Relaxed structures from a DFT study of these cases:
- SiH2I2 adsorbed on a full inhibitor layer of (dimethylamino)trimethylsilane (bound by SiMe3(NMe2) + H* → SiC3H9* + C2H7N; 2.8 per nm²) on amorphous SiO2 with 4.1 OH per nm²
- the reaction O-H* + SiH2I2 → O-SiH2I* + HI at a full inhibitor layer of (dimethylamino)trimethylsilane (bound by SiMe3(NMe2) + H* → SiC3H9* + C2H7N; 2.8 per nm²) on amorphous SiO2 with 4.1 OH per nm²
- the reaction O-H* + SiH2I2 → O-SiHI2* + H2 at a full inhibitor layer of (dimethylamino)trimethylsilane (bound by SiMe3(NMe2) + H* → SiC3H9* + C2H7N; 2.8 per nm²) on amorphous SiO2 with 4.1 OH per nm²
- the reaction O-[C3H9Si]* + SiH2I2 → O-SiH2I* + [C3H9Si]I at a full inhibitor layer of (dimethylamino)trimethylsilane (bound by SiMe3(NMe2) + H* → SiC3H9* + C2H7N; 2.8 per nm²) on amorphous SiO2 with 4.1 OH per nm²
- SiH2I2 adsorbed on a full inhibitor layer of (dimethylamino)trimethylsilane (bound by SiMe3(NMe2) + H* → SiC3H9* + C2H7N; 2.8 per nm²), less one molecule per cell, on amorphous SiO2 with 4.1 OH per nm²
- the reaction O-H* + SiH2I2 → O-SiH2I* + HI at a full inhibitor layer of (dimethylamino)trimethylsilane (bound by SiMe3(NMe2) + H* → SiC3H9* + C2H7N; 2.8 per nm²), less one molecule per cell, on amorphous SiO2 with 4.1 OH per nm²
- the reaction O-H* + SiH2I2 → O-SiHI2* + H2 at a full inhibitor layer of (dimethylamino)trimethylsilane (bound by SiMe3(NMe2) + H* → SiC3H9* + C2H7N; 2.8 per nm²), less one molecule per cell, on amorphous SiO2 with 4.1 OH per nm²
- the reaction O-[C3H9Si]* + SiH2I2 → O-SiH2I* + [C3H9Si]I at a full inhibitor layer of (dimethylamino)trimethylsilane (bound by SiMe3(NMe2) + H* → SiC3H9* + C2H7N; 2.8 per nm²), less one molecule per cell, on amorphous SiO2 with 4.1 OH per nm²

They can include metastable forms and reference structures, such as a clean host or a free molecule. Learned potentials proposed many of the starting structures, and made any amorphous part.

A slab (C9H38I2O60Si33), relaxed in r2SCAN+rVV10 with the first 34 atoms held:
142
Lattice="12.0481 0 0 -0.1842 12.0409 0 0 0 27.5" pbc="T T F"
H 6.495 8.504 6
H 1.397 2.37 6.221
H 5.891 4.253 6.189
H 11.44 11.547 6.235
O 0.269 11.591 6.618
O 0.771 2.226 6.933
O 8.161 3.645 7.092
H 10.633 4.226 7.212
Si 6.606 3.958 7.436
Si 6.571 8.685 7.449
Si 0.771 0.764 7.654
O 7.192 10.182 7.743
H 2.94 4.14 7.884
Si 9.444 3.98 8.027
O 5.941 2.668 8.148
O 7.549 7.546 8.092
O 5.076 8.57 8.086
O 2.237 0.405 8.21
O 6.488 5.182 8.481
O 9.145 0.083 8.704
O 11.695 0.874 8.784
O 9.067 5.368 8.81
O 3.884 10.753 8.875
O 9.703 2.679 8.951
Si 7.654 6.183 8.968
Si 7.948 10.878 9
Si 3.326 0.06 9.347
Si 10.2 1.178 9.301
Si 4.285 9.267 9.312
O 8.806 9.659 9.647
O 2.968 8.441 9.835
O 6.863 11.426 10.101
O 5.329 9.28 10.562
O 2.308 11.819 10.685
Si 3.011 4.304 9.327
O 3.04 5.899 9.452
O 4.472 1.161 9.661
Si 5.355 2.516 9.656
O 4.371 3.739 9.99
O 1.792 3.622 10.15
O 7.291 6.454 10.516
Si 2.861 7.02 10.57
O 6.543 2.643 10.755
O 10.338 1.101 10.908
Si 9.213 9.48 11.211
O 1.416 6.776 11.264
O 10.694 10.016 11.497
O 11.736 3.278 11.556
O 4.14 7.037 11.584
Si 1.303 3.328 11.669
O 9.007 7.963 11.706
Si 7.115 11.477 11.719
O 9.041 3.187 11.752
Si 10.451 2.374 11.918
Si 7.671 7.08 11.944
Si 4.972 8.406 11.919
Si 7.598 2.466 11.965
Si 2 0.296 12.13
O 7.897 0.883 12.067
O 8.206 10.371 12.091
O 1.969 1.931 12.197
O 0.318 11.828 12.381
O 6.41 7.965 12.531
O 1.713 4.583 12.647
Si 1.185 6.131 12.741
Si 11.381 10.638 12.826
O 5.92 11.215 12.785
O 3.988 9.258 12.873
O 7.979 5.951 13.048
O 11.724 6.136 13.332
O 2.758 11.634 13.252
O 10.696 1.875 13.425
O 7.059 2.879 13.437
O 0.177 9.388 13.414
O 1.943 7.222 13.694
O 10.299 11.316 13.844
Si 3.358 10.292 13.95
Si 1.133 8.485 14.366
Si 5.934 11.327 14.431
Si 10.201 0.76 14.489
Si 8.344 6.155 14.624
H 4.258 3.499 14.715
O 9.704 7.036 14.716
O 6.076 0.855 14.807
O 8.655 1.152 14.808
Si 7.25 1.956 14.774
H 6.612 7.529 14.828
H 1.784 1.628 14.858
H 5.153 5.018 14.864
Si 11.236 6.548 14.853
O 2.264 9.52 14.871
O 4.529 10.726 14.956
O 7.139 10.551 15.149
H 0.947 3.132 15.276
C 4.592 4.264 15.421
O 8.729 4.786 15.386
O 7.109 6.901 15.364
O 0.122 7.768 15.413
C 1.427 2.24 15.69
H 8.053 4.157 15.718
H 3.701 4.752 15.824
O 10.995 0.857 15.865
H 10.575 4.783 15.928
O 11.391 5.307 15.88
O 7.033 2.917 16.059
H 2.307 2.564 16.248
H 10.003 10.194 16.312
H 9.277 8.589 16.359
H 1.229 11.136 16.575
Si 0.262 1.282 16.775
Si 5.627 3.537 16.785
C 9.259 9.575 16.819
Si 7.578 10.346 16.761
H 4.466 1.345 16.993
H 6.183 8.316 17.121
H 8.647 0.574 17.33
H 1.677 4.573 17.396
C 0.872 11.761 17.397
H 6.892 0.509 17.537
H 6.702 5.652 17.504
H 5.298 9.801 17.513
C 6.27 9.303 17.576
C 4.726 2.167 17.664
C 7.633 11.984 17.652
H 11.244 3.25 17.844
I 2.972 7.494 17.79
H 9.571 9.47 17.862
C 6.235 4.799 17.999
H 0.174 11.166 17.99
H 1.734 11.991 18.03
H 3.8 2.564 18.091
C 11.672 2.306 18.191
Si 1.586 5.601 18.446
H 5.311 1.767 18.495
H 5.403 5.181 18.596
H 6.5 9.161 18.635
H 10.895 1.767 18.739
H 6.959 4.353 18.686
H 0.208 6.054 18.7
H 7.759 11.785 18.721
H 0.422 2.541 18.9
I 2.451 4.605 20.514

A slab (C9H38I2O60Si33), relaxed in r2SCAN+rVV10 with the first 34 atoms held:
142
Lattice="12.0481 0 0 -0.1842 12.0409 0 0 0 27.5" pbc="T T F"
H 6.495 8.504 6
H 1.397 2.37 6.221
H 5.891 4.253 6.189
H 11.44 11.547 6.235
O 0.269 11.591 6.618
O 0.771 2.226 6.933
O 8.161 3.645 7.092
H 10.633 4.226 7.212
Si 6.606 3.958 7.436
Si 6.571 8.685 7.449
Si 0.771 0.764 7.654
O 7.192 10.182 7.743
H 2.94 4.14 7.884
Si 9.444 3.98 8.027
O 5.941 2.668 8.148
O 7.549 7.546 8.092
O 5.076 8.57 8.086
O 2.237 0.405 8.21
O 6.488 5.182 8.481
O 9.145 0.083 8.704
O 11.695 0.874 8.784
O 9.067 5.368 8.81
O 3.884 10.753 8.875
O 9.703 2.679 8.951
Si 7.654 6.183 8.968
Si 7.948 10.878 9
Si 3.326 0.06 9.347
Si 10.2 1.178 9.301
Si 4.285 9.267 9.312
O 8.806 9.659 9.647
O 2.968 8.441 9.835
O 6.863 11.426 10.101
O 5.329 9.28 10.562
O 2.308 11.819 10.685
Si 3.015 4.301 9.328
O 3.041 5.897 9.454
O 4.471 1.161 9.662
Si 5.357 2.514 9.657
O 4.376 3.74 9.992
O 1.801 3.616 10.155
O 7.286 6.453 10.514
Si 2.864 7.02 10.57
O 6.543 2.635 10.76
O 10.339 1.098 10.907
Si 9.215 9.474 11.208
O 1.421 6.779 11.266
O 10.7 10.001 11.49
O 11.737 3.279 11.552
O 4.142 7.038 11.585
O 9.043 3.183 11.747
Si 1.304 3.325 11.673
O 9.007 7.956 11.702
Si 7.117 11.471 11.72
Si 10.453 2.373 11.915
Si 7.667 7.079 11.941
Si 4.971 8.408 11.92
Si 7.602 2.459 11.967
Si 1.999 0.292 12.134
O 7.901 0.876 12.072
O 8.208 10.364 12.088
O 1.963 1.927 12.21
O 0.32 11.815 12.379
O 6.412 7.969 12.53
O 1.71 4.582 12.65
Si 1.186 6.132 12.74
Si 11.38 10.626 12.819
O 5.924 11.207 12.787
O 3.988 9.256 12.879
O 7.971 5.95 13.046
O 11.72 6.148 13.319
O 2.756 11.63 13.256
O 10.7 1.873 13.419
O 7.075 2.87 13.443
O 0.169 9.376 13.419
O 1.944 7.215 13.704
O 10.286 11.304 13.821
Si 3.357 10.29 13.957
Si 1.132 8.482 14.369
Si 5.94 11.316 14.433
Si 10.221 0.747 14.479
Si 8.33 6.175 14.62
H 4.249 3.49 14.698
O 9.695 7.052 14.699
O 6.101 0.844 14.81
O 8.683 1.15 14.829
Si 7.273 1.946 14.779
H 5.185 4.988 14.813
Si 11.222 6.55 14.837
H 6.628 7.588 14.821
O 2.262 9.516 14.877
O 4.529 10.729 14.959
H 1.897 1.947 15.19
O 7.137 10.53 15.151
H 0.741 3.291 15.269
O 7.099 6.934 15.35
C 4.61 4.257 15.388
O 8.705 4.814 15.401
O 0.126 7.752 15.42
H 8.034 4.169 15.715
O 11.072 0.803 15.821
H 3.733 4.772 15.791
O 11.348 5.295 15.848
C 1.282 2.552 15.863
H 10.511 4.805 15.906
O 7.048 2.912 16.06
H 9.359 8.688 16.23
H 10.027 10.309 16.42
H 1.959 3.099 16.524
Si 5.627 3.526 16.764
H 1.881 5.928 16.814
C 9.287 9.607 16.809
Si 7.582 10.327 16.764
H 4.482 1.329 16.935
Si 0.123 1.487 16.854
H 1.392 11.533 16.904
H 6.246 8.255 17.156
H 8.583 0.582 17.329
H 6.724 5.628 17.477
H 5.314 9.717 17.493
H 6.835 0.457 17.559
C 4.716 2.149 17.617
H 10.603 3.243 17.642
C 6.301 9.257 17.582
C 1.046 0.086 17.654
C 7.596 11.964 17.659
H 9.558 9.379 17.844
H 3.773 2.54 18.009
C 6.212 4.802 17.975
C 11.199 2.456 18.11
Si 1.428 6.401 18.133
H 0.187 11.455 18.189
H -0.033 6.48 18.282
H 1.787 0.457 18.367
H 5.278 1.752 18.464
H 5.363 5.22 18.521
I 2.383 8.603 18.54
H 6.522 9.154 18.648
H 10.514 1.8 18.652
H 6.893 4.361 18.707
H 7.743 11.765 18.725
H 11.857 2.932 18.84
I 2.258 4.792 19.793

A slab (C9H36O60Si32), relaxed in r2SCAN+rVV10 with the first 34 atoms held:
137
Lattice="12.0481 0 0 -0.1842 12.0409 0 0 0 27.5" pbc="T T F"
H 6.495 8.504 6
H 1.397 2.37 6.221
H 5.891 4.253 6.189
H 11.44 11.547 6.235
O 0.269 11.591 6.618
O 0.771 2.226 6.933
O 8.161 3.645 7.092
H 10.633 4.226 7.212
Si 6.606 3.958 7.436
Si 6.571 8.685 7.449
Si 0.771 0.764 7.654
O 7.192 10.182 7.743
H 2.94 4.14 7.884
Si 9.444 3.98 8.027
O 5.941 2.668 8.148
O 7.549 7.546 8.092
O 5.076 8.57 8.086
O 2.237 0.405 8.21
O 6.488 5.182 8.481
O 9.145 0.083 8.704
O 11.695 0.874 8.784
O 9.067 5.368 8.81
O 3.884 10.753 8.875
O 9.703 2.679 8.951
Si 7.654 6.183 8.968
Si 7.948 10.878 9
Si 3.326 0.06 9.347
Si 10.2 1.178 9.301
Si 4.285 9.267 9.312
O 8.806 9.659 9.647
O 2.968 8.441 9.835
O 6.863 11.426 10.101
O 5.329 9.28 10.562
O 2.308 11.819 10.685
Si 3.013 4.302 9.327
O 3.042 5.898 9.451
O 4.471 1.16 9.661
Si 5.356 2.515 9.656
O 4.373 3.74 9.991
O 1.795 3.616 10.147
O 7.29 6.452 10.516
Si 2.86 7.019 10.568
O 6.542 2.637 10.758
O 10.337 1.1 10.907
Si 9.211 9.479 11.212
O 1.413 6.774 11.257
O 10.69 10.016 11.506
O 11.738 3.276 11.555
O 4.138 7.037 11.584
O 9.041 3.187 11.745
Si 1.306 3.326 11.668
O 9.008 7.961 11.704
Si 7.114 11.476 11.719
Si 10.451 2.374 11.916
Si 7.671 7.078 11.943
Si 4.971 8.405 11.919
Si 7.601 2.463 11.964
Si 1.994 0.294 12.129
O 7.9 0.88 12.072
O 8.201 10.367 12.092
O 1.972 1.929 12.199
O 0.309 11.834 12.374
O 6.41 7.963 12.53
O 1.717 4.582 12.641
Si 1.184 6.129 12.735
Si 11.378 10.642 12.831
O 5.915 11.216 12.782
O 3.991 9.257 12.877
O 7.983 5.953 13.049
O 11.727 6.133 13.333
O 2.74 11.623 13.256
O 10.688 1.88 13.424
O 7.068 2.876 13.438
O 0.181 9.398 13.422
O 1.945 7.223 13.682
O 10.301 11.321 13.854
Si 3.352 10.286 13.955
Si 1.133 8.481 14.363
Si 5.927 11.324 14.427
Si 10.208 0.768 14.496
H 4.269 3.528 14.626
Si 8.349 6.167 14.623
O 9.714 7.039 14.717
O 6.084 0.851 14.806
O 8.662 1.153 14.829
Si 7.256 1.953 14.776
H 5.217 5.016 14.758
H 6.647 7.582 14.826
H 1.893 1.798 14.901
Si 11.243 6.539 14.859
O 2.271 9.501 14.882
O 4.518 10.74 14.956
H 0.794 3.171 15.134
O 7.119 10.531 15.147
C 4.617 4.297 15.322
O 8.714 4.8 15.395
O 7.116 6.926 15.355
O 0.136 7.756 15.415
C 1.375 2.402 15.649
H 8.037 4.167 15.715
H 3.735 4.824 15.695
O 11.018 0.876 15.863
H 10.56 4.782 15.929
O 11.384 5.291 15.873
O 7.021 2.921 16.056
H 2.138 2.916 16.237
H 9.965 10.242 16.349
H 9.285 8.616 16.37
H 1.306 11.264 16.494
Si 0.284 1.37 16.744
Si 5.597 3.563 16.722
C 9.234 9.596 16.84
Si 7.533 10.32 16.767
H 4.372 1.408 16.898
H 6.244 8.224 17.161
H 8.512 0.579 17.341
C 0.975 11.881 17.333
H 5.247 9.661 17.437
H 6.761 0.441 17.549
H 6.728 5.638 17.463
C 4.65 2.213 17.582
C 6.246 9.236 17.565
C 7.525 11.956 17.663
H 2.046 0.095 17.92
H 11.247 3.303 17.855
C 6.169 4.835 17.944
H 9.538 9.488 17.886
H 3.729 2.633 17.999
H 0.324 11.267 17.96
C 11.688 2.359 18.182
H 5.216 1.787 18.412
H 5.31 5.288 18.445
H 6.441 9.166 18.639
H 10.93 1.799 18.735
H 6.801 4.381 18.712
H 7.661 11.76 18.731
H 0.448 2.601 18.877

A slab (C9H38I2O60Si33), relaxed in r2SCAN+rVV10 with the first 34 atoms held:
142
Lattice="12.0481 0 0 -0.1842 12.0409 0 0 0 27.5" pbc="T T F"
H 6.495 8.504 6
H 1.397 2.37 6.221
H 5.891 4.253 6.189
H 11.44 11.547 6.235
O 0.269 11.591 6.618
O 0.771 2.226 6.933
O 8.161 3.645 7.092
H 10.633 4.226 7.212
Si 6.606 3.958 7.436
Si 6.571 8.685 7.449
Si 0.771 0.764 7.654
O 7.192 10.182 7.743
H 2.94 4.14 7.884
Si 9.444 3.98 8.027
O 5.941 2.668 8.148
O 7.549 7.546 8.092
O 5.076 8.57 8.086
O 2.237 0.405 8.21
O 6.488 5.182 8.481
O 9.145 0.083 8.704
O 11.695 0.874 8.784
O 9.067 5.368 8.81
O 3.884 10.753 8.875
O 9.703 2.679 8.951
Si 7.654 6.183 8.968
Si 7.948 10.878 9
Si 3.326 0.06 9.347
Si 10.2 1.178 9.301
Si 4.285 9.267 9.312
O 8.806 9.659 9.647
O 2.968 8.441 9.835
O 6.863 11.426 10.101
O 5.329 9.28 10.562
O 2.308 11.819 10.685
Si 3.009 4.312 9.332
O 3.015 5.905 9.478
O 4.469 1.165 9.662
Si 5.356 2.519 9.659
O 4.373 3.747 9.986
O 1.793 3.632 10.16
O 7.311 6.455 10.523
Si 2.845 7.031 10.595
O 6.539 2.643 10.768
O 10.338 1.095 10.906
Si 9.23 9.48 11.202
O 1.405 6.794 11.313
O 10.714 10.033 11.428
O 11.749 3.27 11.572
O 4.13 7.049 11.602
O 9.054 3.179 11.733
Si 1.315 3.345 11.684
O 9.024 7.968 11.719
Si 7.126 11.464 11.715
Si 10.461 2.365 11.92
Si 4.971 8.416 11.925
Si 7.613 2.461 11.964
Si 7.682 7.084 11.956
Si 2.014 0.331 12.123
O 7.889 0.874 12.075
O 8.236 10.378 12.086
O 2.014 1.964 12.209
O 0.309 11.914 12.332
O 6.415 7.972 12.527
O 1.707 4.599 12.669
Si 11.419 10.673 12.736
Si 1.175 6.142 12.792
O 5.937 11.153 12.77
O 3.977 9.272 12.87
O 7.988 5.964 13.073
O 0.317 9.454 13.224
O 2.761 11.666 13.249
O 10.694 1.86 13.425
O 11.726 6.103 13.44
O 7.129 2.873 13.453
O 1.916 7.246 13.742
O 10.323 11.28 13.782
Si 3.364 10.324 13.944
H 4.405 3.106 14.329
Si 1.14 8.58 14.308
Si 5.963 11.275 14.414
Si 10.242 0.709 14.471
H 5.068 4.728 14.57
O 6.137 0.807 14.744
Si 8.295 6.158 14.666
O 8.707 1.109 14.843
Si 7.303 1.912 14.768
O 9.677 7.004 14.795
H 6.638 7.64 14.819
Si 11.236 6.668 14.903
O 2.264 9.58 14.876
O 4.539 10.738 14.949
C 4.532 3.91 15.059
H 1.798 2.17 15.246
O 7.135 10.469 15.152
H 3.538 4.276 15.322
O -0.001 8.03 15.311
H 0.47 3.326 15.427
O 7.06 6.957 15.351
O 8.608 4.822 15.501
H 7.925 4.163 15.744
O 11.099 0.725 15.808
C 1.126 2.641 15.969
O 6.988 2.839 16.06
O 11.597 5.639 16.11
H 9.946 10.11 16.358
H 9.227 8.506 16.509
H 1.741 3.242 16.644
Si 5.435 3.319 16.575
H 4.372 1.059 16.717
H 1.581 11.563 16.692
Si 7.515 10.273 16.787
Si 0.124 1.369 16.887
C 9.203 9.521 16.901
H 6.157 8.221 17.157
H 8.558 0.511 17.335
I 2.656 6.589 17.267
C 4.542 1.903 17.387
H 6.147 5.553 17.4
H 6.801 0.445 17.507
Si 0.28 6.021 17.533
H 5.208 9.687 17.465
C 0.992 12.005 17.5
H 8.89 5.427 17.631
C 6.194 9.227 17.577
H 3.565 2.268 17.716
C 7.54 11.924 17.651
C 5.769 4.627 17.838
H 10.518 2.908 17.895
H 0.369 11.213 17.925
H 9.508 9.482 17.951
H 11.727 7.223 18.129
H 1.874 0.291 18.275
H 5.066 1.546 18.276
C 11.168 2.11 18.266
H 0.23 4.832 18.395
H 4.865 4.867 18.4
H 6.509 4.258 18.551
H 6.397 9.131 18.648
H 10.531 1.35 18.725
H 7.644 11.745 18.726
H 11.798 2.532 19.051
I 9 5.884 19.188

A slab (C9H37IO60Si33), relaxed in r2SCAN+rVV10 with the first 34 atoms held:
140
Lattice="12.0481 0 0 -0.1842 12.0409 0 0 0 27.5" pbc="T T F"
H 6.495 8.504 6
H 1.397 2.37 6.221
H 5.891 4.253 6.189
H 11.44 11.547 6.235
O 0.269 11.591 6.618
O 0.771 2.226 6.933
O 8.161 3.645 7.092
H 10.633 4.226 7.212
Si 6.606 3.958 7.436
Si 6.571 8.685 7.449
Si 0.771 0.764 7.654
O 7.192 10.182 7.743
H 2.94 4.14 7.884
Si 9.444 3.98 8.027
O 5.941 2.668 8.148
O 7.549 7.546 8.092
O 5.076 8.57 8.086
O 2.237 0.405 8.21
O 6.488 5.182 8.481
O 9.145 0.083 8.704
O 11.695 0.874 8.784
O 9.067 5.368 8.81
O 3.884 10.753 8.875
O 9.703 2.679 8.951
Si 7.654 6.183 8.968
Si 7.948 10.878 9
Si 3.326 0.06 9.347
Si 10.2 1.178 9.301
Si 4.285 9.267 9.312
O 8.806 9.659 9.647
O 2.968 8.441 9.835
O 6.863 11.426 10.101
O 5.329 9.28 10.562
O 2.308 11.819 10.685
Si 3.008 4.305 9.332
O 3.015 5.9 9.474
O 4.471 1.163 9.663
Si 5.358 2.518 9.66
O 4.374 3.745 9.987
O 1.794 3.619 10.161
O 7.294 6.462 10.514
Si 2.853 7.027 10.588
O 6.54 2.642 10.773
O 10.337 1.094 10.906
Si 9.223 9.477 11.203
O 1.417 6.794 11.313
O 10.711 10.015 11.442
O 11.745 3.263 11.579
O 4.138 7.043 11.594
Si 1.312 3.33 11.683
O 9.019 7.963 11.709
Si 7.123 11.467 11.717
O 9.052 3.174 11.755
Si 10.458 2.357 11.929
Si 7.678 7.081 11.945
Si 4.975 8.411 11.922
Si 7.607 2.458 11.976
Si 2.006 0.314 12.126
O 7.898 0.873 12.07
O 8.224 10.37 12.087
O 2.002 1.947 12.215
O 0.305 11.885 12.335
O 6.416 7.968 12.53
O 1.716 4.585 12.664
Si 1.187 6.128 12.782
Si 11.415 10.648 12.752
O 5.93 11.185 12.78
O 3.985 9.262 12.873
O 7.989 5.944 13.037
O 0.304 9.427 13.257
O 2.744 11.641 13.254
O 10.7 1.839 13.43
O 11.726 6.106 13.394
O 7.101 2.854 13.463
O 1.928 7.215 13.753
O 10.32 11.261 13.794
Si 3.361 10.305 13.947
Si 1.143 8.543 14.323
Si 5.948 11.294 14.424
Si 10.234 0.694 14.475
H 4.34 3.286 14.601
Si 8.33 6.112 14.625
H 5.18 4.837 14.694
O 9.679 7.016 14.74
O 6.121 0.818 14.798
O 8.696 1.09 14.834
Si 7.3 1.913 14.789
H 6.617 7.516 14.805
Si 11.228 6.64 14.863
O 2.275 9.539 14.882
O 4.528 10.74 14.952
O 7.121 10.475 15.149
H 1.775 2.159 15.302
C 4.619 4.101 15.274
O 7.085 6.869 15.343
O 0.019 7.966 15.332
O 8.717 4.755 15.373
H 0.479 3.31 15.638
H 3.697 4.575 15.617
H 8.059 4.13 15.731
O 11.077 0.711 15.822
O 11.543 5.54 16.014
C 1.14 2.57 16.094
O 7.06 2.848 16.09
H 9.903 10.048 16.359
H 9.168 8.454 16.507
H 1.659 11.481 16.46
Si 5.609 3.468 16.716
H 1.796 3.091 16.795
Si 7.477 10.242 16.779
Si 0.164 1.211 16.909
C 9.154 9.467 16.902
H 4.416 1.297 16.965
H 6.069 8.209 17.073
C 1.071 11.805 17.321
H 8.526 0.468 17.356
H 6.609 5.633 17.398
H 5.16 9.682 17.439
H 6.771 0.401 17.541
C 6.133 9.195 17.532
C 4.682 2.131 17.618
Si -0.075 5.748 17.575
H 0.483 10.949 17.66
C 7.51 11.878 17.672
I 2.273 6.444 17.781
C 6.136 4.791 17.905
H 3.755 2.556 18.014
H 9.458 9.43 17.952
H 1.959 0.022 18.118
H 10.519 2.5 18.183
H 11.16 6.813 18.199
H 11.843 4.462 18.271
C 11.268 1.742 18.423
H 5.249 1.743 18.467
H 5.272 5.173 18.453
H 6.839 4.384 18.637
H 6.331 9.05 18.598
H 7.625 11.686 18.743
H 10.744 0.88 18.844
H 11.922 2.144 19.2

A slab (C9H36O60Si32), relaxed in r2SCAN+rVV10 with the first 34 atoms held:
137
Lattice="12.0481 0 0 -0.1842 12.0409 0 0 0 27.5" pbc="T T F"
H 6.495 8.504 6
H 1.397 2.37 6.221
H 5.891 4.253 6.189
H 11.44 11.547 6.235
O 0.269 11.591 6.618
O 0.771 2.226 6.933
O 8.161 3.645 7.092
H 10.633 4.226 7.212
Si 6.606 3.958 7.436
Si 6.571 8.685 7.449
Si 0.771 0.764 7.654
O 7.192 10.182 7.743
H 2.94 4.14 7.884
Si 9.444 3.98 8.027
O 5.941 2.668 8.148
O 7.549 7.546 8.092
O 5.076 8.57 8.086
O 2.237 0.405 8.21
O 6.488 5.182 8.481
O 9.145 0.083 8.704
O 11.695 0.874 8.784
O 9.067 5.368 8.81
O 3.884 10.753 8.875
O 9.703 2.679 8.951
Si 7.654 6.183 8.968
Si 7.948 10.878 9
Si 3.326 0.06 9.347
Si 10.2 1.178 9.301
Si 4.285 9.267 9.312
O 8.806 9.659 9.647
O 2.968 8.441 9.835
O 6.863 11.426 10.101
O 5.329 9.28 10.562
O 2.308 11.819 10.685
Si 3.013 4.302 9.327
O 3.041 5.898 9.452
O 4.472 1.16 9.661
Si 5.356 2.515 9.656
O 4.373 3.74 9.991
O 1.796 3.616 10.149
O 7.29 6.453 10.516
Si 2.86 7.019 10.569
O 6.542 2.638 10.758
O 10.337 1.1 10.907
Si 9.213 9.479 11.211
O 1.414 6.774 11.26
O 10.693 10.013 11.501
O 11.738 3.276 11.556
O 4.139 7.038 11.584
O 9.042 3.187 11.745
Si 1.306 3.326 11.669
O 9.007 7.962 11.704
Si 7.114 11.476 11.719
Si 10.451 2.374 11.916
Si 7.671 7.079 11.943
Si 4.971 8.406 11.919
Si 7.601 2.463 11.965
Si 1.994 0.294 12.13
O 7.899 0.88 12.072
O 8.204 10.368 12.091
O 1.97 1.929 12.201
O 0.31 11.832 12.373
O 6.41 7.962 12.531
O 1.717 4.583 12.642
Si 1.185 6.129 12.737
Si 11.379 10.639 12.827
O 5.916 11.215 12.782
O 3.991 9.258 12.878
O 7.986 5.951 13.046
O 11.728 6.134 13.334
O 2.742 11.624 13.256
O 10.69 1.878 13.423
O 7.07 2.877 13.44
O 0.182 9.395 13.417
O 1.946 7.224 13.685
O 10.298 11.316 13.846
Si 3.353 10.287 13.955
Si 1.134 8.482 14.363
Si 5.928 11.325 14.427
Si 10.21 0.762 14.492
Si 8.353 6.159 14.621
H 4.246 3.525 14.667
O 9.714 7.036 14.718
O 6.085 0.853 14.804
O 8.665 1.152 14.828
Si 7.259 1.953 14.776
H 5.203 5.007 14.78
H 6.631 7.546 14.82
H 1.894 1.81 14.944
Si 11.244 6.54 14.86
O 2.27 9.506 14.882
O 4.52 10.74 14.957
O 7.122 10.535 15.147
H 0.802 3.19 15.172
C 4.611 4.292 15.355
O 8.726 4.789 15.386
O 7.116 6.91 15.355
O 0.135 7.76 15.415
C 1.369 2.413 15.689
H 8.047 4.161 15.712
H 3.739 4.822 15.746
O 11.026 0.859 15.855
H 10.57 4.778 15.926
O 11.39 5.294 15.877
O 7.027 2.917 16.058
H 2.127 2.915 16.294
H 9.283 8.618 16.335
H 9.97 10.24 16.376
H 1.339 11.293 16.557
Si 5.611 3.557 16.74
Si 0.263 1.376 16.763
C 9.23 9.582 16.837
Si 7.534 10.318 16.766
H 4.4 1.393 16.931
H 6.19 8.25 17.116
H 8.551 0.559 17.349
C 0.963 11.903 17.383
H 6.795 0.461 17.534
H 6.736 5.64 17.471
H 5.249 9.704 17.48
C 4.674 2.204 17.609
C 6.237 9.244 17.561
C 7.545 11.955 17.662
H 11.119 3.27 17.829
H 9.521 9.438 17.882
H 2.004 0.136 18.004
H 3.752 2.618 18.026
C 6.196 4.827 17.958
H 0.301 11.274 17.983
C 11.613 2.361 18.179
H 5.245 1.786 18.44
H 5.344 5.268 18.482
H 6.461 9.122 18.624
H 10.884 1.772 18.74
H 6.85 4.375 18.708
H 7.662 11.76 18.733
H 0.353 2.665 18.872
